{"formula": "a free-standing (101) film of 4 cation layers cut from polar orthorhombic (Pca21) ZrO2", "case": "polar axis c, 1×2 cell, with 1 × (O²⁻ added on the positive face and O²⁻ taken off on the negative face) per 74 Å² cell", "xc": "PBEsol on r2SCAN+rVV10 geometries", "remark": "not checked against measurements; the bare film is only metastable; it may have no barrier to the lower form; only metastable", "ΔE per added surface charge pair vs. the bare slab (ΔE < 0 is favorable) [eV]": -0.273}
{"formula": "freestanding Hf0.5Zr0.5O2 membrane with (011) faces and 8 cation layers, derived from the polar oIII polymorph (Pca2_1)", "case": "polar c axis, layer-by-layer Hf/Zr ordering, 3 adsorbed NH3 per face per 37 Å² surface unit cell", "xc": "r2SCAN on r2SCAN+rVV10 geometries", "remark": "not checked against measurements; includes the effect of the field from its faces' net charge; the bare film is only metastable; it may have no barrier to the lower form; only metastable", "[E(slab + n NH3) − E(bare slab) − n E(NH3)]/n [eV]": -0.975}
{"formula": "t-HfO2 (001) slab in vacuum (P42/nmc, 6 cation layers)", "case": "hkl in the 3.6 × 3.6 × 5.2 Å cell setting, 1 NH3/25 Å² adsorbed on each face", "xc": "LDA on r2SCAN+rVV10 geometries", "remark": "not checked against measurements; the film left that phase as it relaxed, and what it became depends on the search; the bare film is only metastable", "[E(slab + n NH3) − E(bare slab) − n E(NH3)]/n [eV]": -2.095}